Computed values

Calculations on LiInSnCl4 (P2_1/m, #11) with r2SCAN+rVV10 yield a zz component of the Li electric-field-gradient tensor in its principal axis system of -0.087 ×10²¹ V/m², an asymmetry parameter η of the Li EFG tensor of 0.13, a magnitude of the Li quadrupole coupling constant of 0.085 MHz, a highest Li NQR frequency of 0.042 MHz, a zz component of the In electric-field-gradient tensor in its principal axis system of -7.63 ×10²¹ V/m² and an asymmetry parameter η of the In EFG tensor of 0.27.

Calculations on CsNa4Cu3F12 (Im-3, #204) with DFT-HSE06 yield a largest absolute integrated magnetization in any Cu atomic sphere of 0.61 μB.

Calculations on Sr5P3H (P63/mcm) with r2SCAN+rVV10 yield an electron band mass of 0.79 mₑ.

Calculations on K4U3TiN8 (C2, #5) with DFT-HSE06 yield a computed VBM–CBM gap of 2.55 eV.

With r2SCAN+rVV10, we obtain for Rb2PbZrSe4 (P2/m) a computed lowest direct bandgap including spin-orbit interaction of 0.72 eV.

With DFT-r2SCAN, we obtain for CaBi2S2F4 (I4/mmm, #139) an electron band mass of 0.58 mₑ.

Calculations on BiAsO4 (I41/amd) with DFT-r2SCAN yield an average QTAIM charge of Bi of 2.17 e, an average QTAIM charge of As of 2.82 e and an average QTAIM charge of O of -1.25 e.

With DFT-r2SCAN, we obtain for BaZn2F7 (Cmmm) a total magnetic moment per atom of 0.10 μB per atom.

With DFT-r2SCAN, we obtain for Nb2Ni3Rh3 (Pmmm, #47) a cell volume per atom of 13.3 Å³ per atom.

With DFT-r2SCAN, we obtain for Y6PtIn2 (P-62m, #189) a net spin magnetisation including spin-orbit coupling of 2.91 μB per formula unit.

Calculations on Tb2Cu(SO4)2(OH)4 (P2_1/c, #14) with r2SCAN shifted to the HSE06 gap (remark: 4f levels left out) yield a direct absorption edge (α = 1 μm⁻¹) of 4.54 eV, a computed offset of the absorption onset above the band gap of 0.10 eV, a direct absorption edge (α = 10 μm⁻¹) of 4.54 eV, an α at 589 nm (direct transitions only) of 0.00 per μm and an ideal PCE at 0.5 μm absorber thickness (direct transitions only) of 0.0 %.

Calculations on Y2WRu5B2 (P4/mbm) with DFT-r2SCAN yield an Y-4d N(EF) per eV per Y atom of 0.30, a W-5d N(EF) per eV per W atom of 0.44, a Ru-4d N(EF) per eV per Ru atom of 0.59 and a B-2p N(EF) per eV per B atom of 0.24.

With DFT-r2SCAN, we obtain for ScPd4Zn5 (P4/mmm, #123) a zz component of the Sc electric-field-gradient tensor in its principal axis system of -0.80 ×10²¹ V/m², an asymmetry parameter η of the Sc EFG tensor of 0.00, a magnitude of the Sc quadrupole coupling constant of 4.28 MHz and a highest Sc NQR frequency of 0.917 MHz.

With r2SCAN shifted to the HSE06 gap, we obtain for Cu3VSeS3 (R3m, #160) a computed offset of the absorption onset above the band gap of 0.54 eV, a direct absorption edge (α = 10 μm⁻¹) of 2.61 eV, an α at 589 nm (direct transitions only) of 0.00 per μm and an ideal PCE at 0.5 μm absorber thickness (direct transitions only) of 10.3 %.

Calculations on PbMnF4 (C2/c, #15) with r2SCAN+U yield a total magnetic moment per atom of 0.00 μB per atom.

With DFT-r2SCAN, we obtain for Y4RhGa12 (Im-3m) a cell volume per atom of 18.4 Å³ per atom.

With r2SCAN+rVV10, we obtain for Ba3Zn2Bi4 (C2/m, #12) a mean Bader basin volume V_Bader of Ba of 29.7 Å3, a mean Bader basin volume V_Bader of Zn of 20.6 Å3 and a mean Bader basin volume V_Bader of Bi of 45.9 Å3.

Calculations on Mg4RhAu3 (P4/mmm, #123) with DFT-r2SCAN yield a CIELAB lightness L* of 90, a CIELAB red-green coordinate a* of 1, a CIELAB b* of 1 and a chroma in the CIE L*a*b* colour space of 2.

Calculations on KYVBr6 (P-31c) with r2SCAN+U+rVV10 yield a mean V spin magnetic moment including the spin polarization it induces of 3 μB.

With r2SCAN+U, we obtain for BaCo3V2O8(OH)2 (R-3m, #166) a dE_g/dP of -27.1 meV/GPa, a computed bandgap volume deformation potential αV of 2.61 eV, a relative change in magnetic moment per unit volumetric strain, (dM/M)/(dV/V) of 0.08 and a B of 96.0 GPa.

Calculations on Ga3O3N (Pm) with DFT-r2SCAN yield an energy separation between the two highest valence bands of 0.32 eV.

With r2SCAN+rVV10, we obtain for the 121Sb Mössbauer spectrum of Bi5Sb3 (Cm, #8) an average isomer shift relative to InSb of -2.07 mm/s.

With DFT-r2SCAN, we obtain for Y3ZrIr4 (P4/mmm, #123) a cell volume per atom of 19.5 Å³ per atom.

With DFT-r2SCAN, we obtain for RbLiZn2O3 (P4_2/mnm, #136) a mean Bader basin volume V_Bader of Rb of 22.1 Å3, a mean Bader basin volume V_Bader of Li of 2.7 Å3, a mean Bader basin volume V_Bader of Zn of 10.8 Å3 and a mean Bader basin volume V_Bader of O of 14.8 Å3.